Computed values

According to ωB97M-V//ωB97X-D3(BJ), gaseous MnCp(CO)2(OH2) (name: aquadicarbonyl(cyclopentadienyl)manganese) has a Mn 3d character of the excess-electron orbital in the fragmented anion of 42 %, a C 2p character of the excess-electron orbital in the fragmented anion of 33 %, an O 2p character of the excess-electron orbital in the fragmented anion of 20 % and a √⟨r²⟩ for the orbital holding the added electron in the fragmented anion of 1.8 Å.